Calculated properties

Crystal, Space group, Method, States at the Fermi level per eV per atom of its element (Y 4d), States at the Fermi level per eV per atom of its element (Ru 4d), States at the Fermi level per eV per atom of its element (Ga 4s), States at the Fermi level per eV per atom of its element (Ga 4p)
Y4RuGa12, Im-3m, DFT (r2SCAN), 0.49, 1.28, 0.053, 0.27